Simulation summary

HSE06 gives CuPSe [#31] a volume of 17.8 Å³/atom.